Calculated properties

Zn<sub>3</sub>MgCdO<sub>5</sub> (P1, #1) by LDA (remark: doubtful: it includes the strain energy of another functional's geometry) → mixing energy relative to CdZn<sub>4</sub>O<sub>5</sub> and CdMg<sub>4</sub>O<sub>5</sub> in the I-4 structure -4.041 meV per atom